At the r²SCAN level, a neutral Be vacancy (site 2 of 3) in Be12Au in I4/mmm, tetragonal (supercell of 52 atoms) shows a density of states within about 0.4 eV of the Fermi level of 0.202 states/eV per atom. At the HSE06+D3(BJ) level, orpiment (arsenic trisulfide) in P2_1/c, monoclinic shows a theoretical widest gap near the Fermi level of 2.755 eV and a theoretical gap between filled and empty levels of 2.755 eV. Measurements on it find a band gap of 2.5 eV (monoclinic). According to HSE12, magnesium nitride in P6_3/mmc, hexagonal has a theoretical smallest direct gap of 2.914 eV. Experiment gives Mg3N2 (anti-bixbyite, Ia-3) a band gap of 2.8 eV. According to r²SCAN, a neutral Cs vacancy (14-fold site) in Cs2PtP2 in Cmcm, orthorhombic (supercell of 30 atoms) has a mean outward shift of the defect site's first shell of neighbours of -0.059 Å and a largest shift of a host atom of 0.471 Å. According to r2SCANh, Cd3Hg4Te7 in Cm, monoclinic has a theoretical widest gap near the Fermi level of 0.599 eV and a theoretical gap between filled and empty levels of 0.599 eV. At the HSE level, a (010)-oriented surface of Cd3S2Te in Imm2, orthorhombic (12.8 Å thin film) shows an electron affinity of 3.98 eV. According to r²SCAN, a neutral Zr vacancy in vacancy-ordered double perovskite rubidium hexachlorozirconate (supercell of 36 atoms) has a mean outward shift of the defect site's first shell of neighbours of -0.091 Å and a largest shift of a host atom of 0.108 Å. According to HISS, Ga2NP in Pmc21 has a theoretical band gap of 1.48 eV. At the optB88-vdW level, K3AgF4 in P6_3/mmc, hexagonal (remark: doubtful: it includes the strain energy of another functional's geometry) shows an energy of formation of -2.58 eV per atom. At the GGA-PBEsol level, a neutral Al vacancy (site 4 of 4) in Ga2Al4N3P3 in Cm (48-atom cell) (remark: doubtful) shows a net spin moment of the cell of 0.292 μB and a largest spin moment on one atom of 0.026 μB. According to r²SCAN, TiAu2 in I4/mmm has a net spin moment of the cell of 4.994 μB and a largest spin moment on one atom of 0.489 μB. According to DD-RSH-CAM, orthorhombic beryllium silicon nitride has a theoretical widest gap near the Fermi level of 7.633 eV and a theoretical gap between filled and empty levels of 7.633 eV. According to r²SCAN, the (101) surface of Y3Ag2In in P4/mmm (13.7 Å film) has a mean distance to the nearest neighbour of 3.078 Å, a distance between the film's outermost nuclei of 12.38 Å and a shortest distance between two atoms of 2.982 Å. At the optB88-vdW level, a (001)-oriented surface of K2CdSnS4 in I-42m, tetragonal (6.7 Å thin film) shows an electron affinity of 5.65 eV. According to OFR2, rock salt thulium arsenide has a net moment of 0.85 μB per atom. At the GGA-PBEsol level, Zr incorporated on the Ta sublattice in TlTaF6 in Fm-3m, cubic (1-in-4 replacement) shows a lattice constant a of 9.046 Å, a mean distance from the doped site to its 6 nearest neighbours of 2.013 Å and a change in volume per atom of -11.08 %. According to HSE, Rh substituting for Ir (site 2 of 3) in W2Ir5Pt in Amm2 (1 in 20) has a density of states within about 0.4 eV of the Fermi level of 0.484 states/eV per atom. According to HSE, the (100) surface of V5Al3 in I-4m2 (3.7 Å film) has a theoretical band gap of 0.00 eV. According to HSE, ordered W0.2Mo0.8Rh in P4/mmm, tetragonal has a density of states within about 0.4 eV of the Fermi level of 0.413 states/eV per atom, a shear modulus (Hill average) of 176.2 GPa, a Young's modulus (Hill average) of 444.6 GPa, an elastic constant C11 of 641.3 GPa, an elastic constant C12 of 91.43 GPa and an elastic constant C13 of 199.0 GPa. At the LDA level, Zr5Sb3Se in P6_3/mcm, hexagonal shows a density of states within about 0.4 eV of the Fermi level of 0.608 states/eV per atom. According to MS-PBEl, a neutral N interstitial in ordered Ta0.5Nb0.5N in P-3m1, trigonal (36-atom simulation cell, with respect to the elemental phases) (remark: doubtful: it includes the strain energy of another functional's geometry) has a defect formation energy of 3.41 eV. According to r²SCAN, Ta2MoCo5 in Pmmm has a theoretical band gap of 0.00 eV. At the r2SCAN+D3(BJ) level, Te2Se in R3m, rhombohedral shows a hole mass (harmonic mean over directions) of 0.342 m_e. According to HSE, a neutral Sn-on-Ca antisite defect (site 1 of 4) in Ca7Sn2GeN2 in Cmmm, orthorhombic (24-atom simulation cell, with respect to the elemental phases) (remark: doubtful: it includes the strain energy of another functional's geometry) has a defect formation energy of 1.77 eV. At the r²SCAN level, a neutral C-on-N antisite defect (site 2 of 2) in Hf7TiC6N2 in Cm, monoclinic (supercell of 32 atoms) shows a density of states within about 0.4 eV of the Fermi level of 0.134 states/eV per atom. At the HSE level, Cl incorporated on the O sublattice (4-fold site) in orthorhombic lanthanum titanium trioxide in Pnma, orthorhombic (1-in-24 replacement) shows a density of states within about 0.4 eV of the Fermi level of 0.338 states/eV per atom. At the rVV10 level, NbW2MoS8 in Pm, monoclinic shows an energy of formation of -0.98 eV per atom. According to r²SCAN, LiPoSeS in F222, orthorhombic has a density of states within about 0.4 eV of the Fermi level of 0.213 states/eV per atom. According to r²SCAN, Mo substituting for Mn in MnAu2 in Pnma (1 in 8) has a density of states within about 0.4 eV of the Fermi level of 0.405 states/eV per atom, a spin polarisation near the Fermi level of 5.86 %, a net spin moment of the cell of 1.827 μB and a largest spin moment on one atom of 4.169 μB. At the HSE level, a (101)-oriented surface of SrB2C2 in I4/mcm, tetragonal (8.9 Å thin film) shows a mean distance to the nearest neighbour of 1.732 Å, a distance between the film's outermost nuclei of 7.255 Å and a shortest distance between two atoms of 1.388 Å. At the GGA-PBEsol level, the (110) surface of Pt5In2 in Cccm (11.9 Å film) shows a work function of 4.85 eV. According to rMS-RPBEl, ScHfTe4 in P2/m has a density of states within about 0.2 eV of the Fermi level of 0.355 states/eV per atom.